DFT results

Compound & Symmetry & System & Method & Remark & Result \\
\hline
clean Ir(111) surface & - & band of the bend of IrH bonded to 9 Ir and Si (the higher in wavenumber of 2 such; one mode per cell) at the reacting site before the step SiH2Cl* → SiH2* + Cl* (earlier: SiH2Cl2 dissociates at its bond to Cl), 1.0 nm² cell & DFT (PBEsol) & such values missed their lab check in r2SCAN+rVV10; one H had left the Si atom beforehand, which the equation doesn't show & harmonic vibrational frequency 370 cm-1 \\
a-Ga$_{2}$O$_{3}$ & - & O atom (bonded to 3 Ga; 2.88 Å from the defect) at an O vacancy (charge +2; the missing O was bonded to 3 Ga; nearest metals Ga at 1.9 Å, Ga at 1.9 Å, Ga at 2.0 Å, Ga at 3.1 Å and Ga at 3.2 Å) & HSE06 on r2SCAN geometries & such values missed their lab check; a learned potential made the glass & oxygen-17 quadrupolar coupling C_Q 5.80 MHz \\
alpha-cristobalite SiO$_{2}$ (101) surface carrying 4.9 × 10¹⁴ single silanols/cm² & - & gain peak (mostly the O-H stretch of hydrogen-bonded OH bonded to Si) in the infrared difference spectrum (after less before, reacting groups only, field normal to the surface, 20 cm-1 line width) of the step O-H* + Ir(EtCp)(cod) → O-Ir(cod)* + EtCpH (cod = 1,5-cyclooctadiene), 1.6 nm² cell & r2SCAN+rVV10 & not checked against measurements; the product may have lower forms & gain in integrated IR intensity per cell, taken as that of one line of matching height 27 km/mol \\
α-Al2O3 & R-3c & La on Al's site next to Mg on Al's site, charge 0, spin 1/2, about C1 symmetry, nucleus: Al with 6 O at 1.79 to 2.00 Å, 1.97 Å from the atom with the most spin & DD-PBE0 on HSE06 geometries & - & ²⁷Al quadrupolar coupling constant 4.42 MHz; integrated spin magnetization in the atom's Voronoi volume -0.008 electrons \\
antipolar orthorhombic (Pbca) ZrO2 with Al on 12.5% of the cation sites and compensating vacancies on 3.12% of the O sites, with the dopants filling adjacent cation planes in turn, normal to the polar phase's c axis & - & stress-free, Zr28Al4O62 cell & DFT (r2SCAN) & not checked against measurements; the polar phase is strongly distorted & total energy difference with respect to the polar Pca2_1 polymorph 30.2 meV per formula unit \\
4H-SiC & P63mc & Mg on Si's site next to interstitial F, 4H polytype, charge +1, C1 but nearly Cs symmetry, local vibrational mode: the 2nd highest of 5, mostly of atoms other than the defect's F and Mg, in a phonon gap & DFT (r2SCAN) & its lab check passed, but had no case like this; the ground state's spin is unsure & harmonic isotopic frequency shift on replacing ²⁴Mg with ²⁶Mg at the defect's Mg site -0.9 cm-1 \\
cubic indium(III) oxide & - & interstitial N (N$_{i}$), charge +2, spin 1/2, about C1 symmetry, nucleus: O with 1 N at 1.34 Å and 2 In at 2.27 to 2.32 Å, 1.34 Å from the atom with the most spin & PBEsol on HSE06 geometries & - & isotropic ¹⁷O hyperfine constant A$_{iso}$ -7.05 MHz; ¹⁷O dipolar hyperfine coupling T (A∥ = a$_{iso}$ + 2T) -26.9 MHz; ¹⁷O C$_{Q}$ -10.4 MHz; integrated spin magnetization in the atom's Voronoi volume 0.162 electrons \\
V_O near the a-Al$_{2}$O$_{3}$/1L-WSe$_{2}$ interface & - & 2.1 Å into the amorphous Al2O3 from interface 1, at a site bonded to 3 Al, Fermi level at the VBM of monolayer WSe2, against O2 molecules & r2SCAN+rVV10 & one site in one model; not checked against measurements & defect formation energy E$_{f}$ for q = +1 5.07 eV; defect formation energy E$_{f}$ for q = 0 6.15 eV \\